First-principles data

1. AgGe2SbTe4 in R-3m, (01-18) surface: r²SCAN surface energy γ 0.24 J m⁻²
2. Cs3BiTe3(102) surface in C2/c: r2SCAN+rVV10 surface energy γ 0.19 J m⁻²
3. LaAcAl2O6(102) surface in P4/mmm: r²SCAN surface energy γ 1.67 J m⁻²
4. ε-bismuth sesquioxide(100) surface in Pccn: r2SCAN+rVV10 surface energy γ 0.37 J m⁻²
5. Mg2GaSbN4(010) surface in Pmn2_1: r²SCAN surface energy γ 1.33 J m⁻²
6. TaWReBe(311) surface in F-43m: r²SCAN surface energy γ 2.10 J m⁻²
7. LiTaI6 in R-3, (02-21) surface: r2SCAN+rVV10 surface energy γ 0.20 J m⁻²
8. Cs3Lu2Ge3TaTeO16(110) surface in Cm: r²SCAN (remark: may be polar) surface energy γ 0.65 J m⁻²
9. rhombohedral lanthanum iron oxide(10-14) surface in R-3c: r²SCAN surface energy γ 1.08 J m⁻²
10. YAlTeO6(10-11) surface in P312: r²SCAN (remark: may be polar) surface energy γ 1.53 J m⁻²
11. palmierite-type strontium orthovanadate(11-23) surface: r²SCAN surface energy γ 0.77 J m⁻²
12. K2Sn2O3(301) surface in I2_13: r2SCAN+rVV10 (remark: may be polar) surface energy γ 0.71 J m⁻²
13. Ti4Be2C5(01-14) surface in P-3m1: r²SCAN surface energy γ 1.90 J m⁻²
14. Zr2V2C3(101) surface in C2/m: r²SCAN surface energy γ 2.34 J m⁻²
15. BaSrV2O6(10-12) surface in P6_3/mmc: r²SCAN (remark: perhaps lowered by a distortion) surface energy γ 0.85 J m⁻²
16. ordered CdSe0.5S0.5(01-15) surface in R3m: r²SCAN (remark: may be polar) surface energy γ 0.57 J m⁻²